First-principles data

Crystal	Functional	Se-O distance to the leaving ligand in the reactant [Å]	Total Wiberg-Mayer bond order to the leaving ligand	Relaxed force constant of the bond that breaks [N/m]	Bader charge on the leaving ligand in the reactant [e]	Electronic dissociation energy to unrelaxed fragments [kJ/mol]
gas-phase reaction SeCl(OH) → SeCl + OH	PBE0-D3(BJ)	1.773	0.93	382	-0.46	288
the gas-phase reaction SeH(OtBu) → SeH + OtBu	PBE0-D3(BJ)	1.793	0.89	339	-0.46	237